According to r2SCAN+rVV10, Mn2Au (110) deposited on HoRh (111) has an ideal work of separation (W_sep) of 2.93 J/m^2, a shortest interfacial contact distance of 2.57 Å and a work function of the film minus that of the substrate of 0.673 eV.
At the r2SCAN+rVV10 level, GaP (100) deposited on BiOCl (001) shows an ideal work of separation (W_sep) of 0.474 J/m^2, a shortest interfacial contact distance of 2.82 Å and an interfacial dipole energy of 0.205 eV.
At the r2SCAN+rVV10 level, Fm-3m Au(111) on P2/c NiWO4(010) (remark: this method failed a lab check: work of separation) shows an ideal work of separation (W_sep) of 0.727 J/m^2.
According to r2SCAN+rVV10, LiF (100) deposited on Bi2Se3 (0001) has an ideal work of separation (W_sep) of 0.209 J/m^2, a shortest interfacial contact distance of 3.09 Å and an interfacial dipole energy of 0.00727 eV.
At the r2SCAN+rVV10 level, Fm-3m CdF2(111) on R-3m YOF(0001) shows an ideal work of separation (W_sep) of 1.27 J/m^2, a shortest interfacial contact distance of 2.29 Å and an interfacial dipole energy of -0.284 eV.
At the r2SCAN+rVV10 level, Fm-3m Pt(111) on I4/mmm NbPd3(112) shows an ideal work of separation (W_sep) of 4.85 J/m^2, a shortest interfacial contact distance of 2.63 Å and a work function of the film minus that of the substrate of 0.917 eV.
According to r2SCAN+rVV10, Fm-3m LiI(110) on Fm-3m Li2Se(110), fit 2 has an ideal work of separation (W_sep) of 0.690 J/m^2, a shortest interfacial contact distance of 2.52 Å and an interfacial dipole energy of 0.162 eV.
According to r2SCAN+rVV10, R-3m PtTe(0001) on P63/mmc BN(0001) (remark: this method failed a lab check: work of separation) has an ideal work of separation (W_sep) of 0.334 J/m^2.
At the r2SCAN+rVV10 level, P4/mmm MnGa(001) on Pm-3m KTaO3(110), fit 2 (remark: this method failed a lab check: work of separation) shows an ideal work of separation (W_sep) of 1.49 J/m^2.
According to r2SCAN+rVV10, HfN (100) deposited on NiAl (110) has an ideal work of separation (W_sep) of 2.36 J/m^2, a shortest interfacial contact distance of 1.99 Å and a work function of the film minus that of the substrate of -2.72 eV.
According to r2SCAN+rVV10, R-3m NaYS2(10-14) on I-4 Cu2ZnSnS4(001) has an ideal work of separation (W_sep) of 0.908 J/m^2, a shortest interfacial contact distance of 2.30 Å and an interfacial dipole energy of -0.932 eV.
At the r2SCAN+rVV10 level, MgBr2 (0001) deposited on Sr2NI (10-14), coincidence cell 2 shows an ideal work of separation (W_sep) of 0.200 J/m^2, a shortest interfacial contact distance of 3.55 Å and an interfacial dipole energy of -0.395 eV.